DFT results

When a vacuum-separated HfO₂ (010) slab containing 6 cation planes and constructed from the non-centrosymmetric orthorhombic structure (space group Pca2_1) (polar axis c, at -1.5% biaxial strain, bare) is calculated with r2SCAN+rVV10 (remark: not checked against measurements), the film-center polar displacement along the bulk polar direction divided by the bulk polar displacement is 89 %, the in-plane polar displacement of cations relative to anions at the film centre (magnitude) is 0.267 Å and the absolute out-of-plane polar displacement of the cations with respect to the anions at mid-film is 0.000 Å.

We ran r2SCAN+rVV10 on a vacuum-separated ZrO₂ (101) slab containing 8 cation planes and constructed from the non-centrosymmetric orthorhombic structure (space group Pca2_1) (polar axis c, with 1 H2O taken up on each face per 37 Å² cell) (remark: not checked against measurements; it may have no barrier to the lower form; only metastable) and found that its film-center polar displacement along the bulk polar direction divided by the bulk polar displacement is 60 %, its in-plane polar displacement of cations relative to anions at the film centre (magnitude) is 0.180 Å and its cation off-centring towards the positive face, measured relative to the anions at the film centre is 0.068 Å.

When a vacuum-separated Hf₀.₅Zr₀.₅O₂ (010) slab containing 6 cation planes and constructed from the non-centrosymmetric orthorhombic structure (space group Pca2_1) (polar axis c, Hf and Zr in alternate planes, with 2 × (O replaced by NH) on each face per 27 Å² cell) is calculated with r2SCAN+rVV10 (remark: not checked against measurements), the film-center polar displacement along the bulk polar direction divided by the bulk polar displacement is 116 %, the in-plane polar displacement of cations relative to anions at the film centre (magnitude) is 0.336 Å and the absolute out-of-plane polar displacement of the cations with respect to the anions at mid-film is 0.000 Å.